We ran r²SCAN+rVV10 on CsSi4(SeH)3Se7 (space group P1) and found that its calculated density is 3.39 g/cm^3 and its E<sub>coh</sub> per atom is 3.50 eV/atom.

When thorium nitride iodide (ThNI) (space group P4/nmm, tetragonal) is calculated with r²SCAN+rVV10, the calculated density is 7.92 g/cm^3, the E<sub>hull</sub> (compound itself excluded from the hull) is -370 meV/atom and the E<sub>coh</sub> per atom is 6.29 eV/atom.

When lithium sodium sulfate (NaLiSO<sub>4</sub>) (space group P6<sub>3</sub>, hexagonal) is calculated with r²SCAN, the E<sub>f</sub> is -1.97 eV/atom.

When LiBiSe2 (space group R-3m) is calculated with PBEsol, harmonic, the lowest non-acoustic phonon frequency at Γ using the PBEsol functional (negative values denote imaginary modes) is 69 cm^-1, the highest zone-centre vibrational frequency in PBEsol neglecting LO–TO splitting is 230 cm^-1, the minimum phonon wavenumber over wave vectors that double the unit cell (DFT-PBEsol, negative when imaginary) is 32 cm^-1, the most negative phonon frequency (PBEsol, 0 if no imaginary modes) is 0 cm^-1, the maximum phonon frequency (PBEsol) is 289 cm^-1 and the ⟨ω<sub>ph</sub>⟩ from PBEsol is 124 cm^-1.

We ran r²SCAN on LaSbO<sub>2</sub>Cl<sub>2</sub> (space group Cm, monoclinic) and found that its calculated density is 5.07 g/cm^3, its E<sub>hull</sub> (compound itself excluded from the hull) is 21 meV/atom and its E<sub>coh</sub> per atom is 4.85 eV/atom.

We ran r²SCAN+rVV10 on SrBiS2Br (space group Pnma) and found that its calculated density is 5.27 g/cm^3, its E<sub>hull</sub> (compound itself excluded from the hull) is 24 meV/atom and its E<sub>coh</sub> per atom is 3.86 eV/atom.

When CsNaPdSb<sub>2</sub> (space group Cmcm, orthorhombic) is calculated with r²SCAN+rVV10, the magnetic moment per atom is 0.00 μ_B/atom.

We ran r²SCAN on RbBa3Bi4O12 (space group R32) and found that its average volume per atom is 16.2 Å^3/atom.

We ran DD-r²SCANH with spin-orbit coupling on Ba2ZnO2Br2 (space group C2/m) and found that its computed band-gap energy is 6.56 eV.

When half-Heusler ScAuSn (space group F-43m) is calculated with r²SCAN+rVV10, the conduction-band density of states effective mass is 1.50 m₀, the effective electron mass m<sub>n</sub>* in the direction of lowest mass is 0.53 m₀, the electron effective mass in the heaviest direction is 0.53 m₀, the interband spacing to the next-higher band at the electron band edge is 1.24 eV, the m*<sub>DOS</sub>,h is 1.92 m₀ and the effective hole mass m<sub>h</sub>* along the direction of smallest mass is 0.50 m₀.

We ran derived from r²SCAN+U and from harmonic phonons (PBEsol) on α-cadmium uranate and found that its C<sub>V</sub> per unit volume at 298 K from PBEsol harmonic phonons is 2.69 MJ/(m³·K).

When Ra<sub>3</sub>SnS<sub>4</sub> (space group Cmc2<sub>1</sub>, orthorhombic) is calculated with r²SCAN+rVV10, the E<sub>f</sub> is -1.88 eV/atom.